First-principles data

formula & symmetry & case & functional & result \\
\hline
TaNbBi$_{2}$ & Pmm2 & (010) plane strained biaxially by +2%, remaining dimensions unchanged & HISS & strain energy per atom 13.70 meV per atom; average in-plane normal stress (+ tensile, − compressive) 4.968 GPa \\
SnSi5 & I-4m2 & +3% uniaxial strain along [001], other dimensions held & DFT (r2SCAN) & strain energy per atom 8.826 meV per atom; tension-positive uniaxial stress 4.201 GPa \\
Cd$_{3}$ZnTe$_{3}$S & Pmm2 & uniaxial strain ε = +2% along [001] & Stillinger-Weber (force field) & strain energy per atom 1.738 meV per atom; tension-positive uniaxial stress 0.934 GPa \\
Sc$_{2}$SbAsO$_{6}$ & R3m & (10$\bar{1}$0)-plane biaxial strain: +1.6% & DFT (r2SCAN) & strain energy per atom 3.007 meV per atom; average in-plane normal stress (+ tensile, − compressive) 2.030 GPa \\
InGa$_{3}$Sb$_{3}$As & Pmm2 & uniaxial strain ε = -0.75% along [100] & MACE-MPA-0 (machine-learned potential) & strain energy per atom 0.306 meV per atom; tension-positive uniaxial stress -0.447 GPa \\
Ga$_{2}$Se$_{2}$Te & I4$_{1}$md & (100)-plane biaxial strain: +4.5% & DFT (PBEsol) & strain energy per atom 17.44 meV per atom; average in-plane normal stress (+ tensile, − compressive) 2.082 GPa \\
Sc$_{2}$GaAlN$_{4}$ & P2/m & uniaxial strain ε = +2% along [100] & DFT (r2SCAN) & strain energy per atom 4.075 meV per atom; tension-positive uniaxial stress 6.453 GPa \\
Al$_{2}$BP$_{2}$As & P3m1 & (10$\bar{1}$0)-plane biaxial strain: -1% & rMS-RPBEl & strain energy per atom 2.537 meV per atom; average in-plane normal stress (+ tensile, − compressive) -2.171 GPa \\
Heusler Co$_{2}$FeSi & - & (001)-plane biaxial strain: +2.25% & PET-OMat-S (machine-learned potential) & strain energy per atom 5.451 meV per atom; average in-plane normal stress (+ tensile, − compressive) 3.816 GPa \\
Hf2PbC & P63/mmc & -1.5% biaxial strain in the (0001) plane & PET-MAD-S 1.6 (machine-learned potential) & strain energy per atom 6.485 meV per atom; average in-plane normal stress (+ tensile, − compressive) -3.972 GPa \\
PbSnSSe & R$\bar{3}$m & (0001)-plane biaxial strain: -1% & r2SCAN+rVV10 & strain energy per atom 1.345 meV per atom; average in-plane normal stress (+ tensile, − compressive) -0.819 GPa \\
full-Heusler TaFe2Al & Fm-3m & +0.8% biaxial strain in the (110) plane & mBEEF & strain energy per atom 2.368 meV per atom; average in-plane normal stress (+ tensile, − compressive) 4.027 GPa \\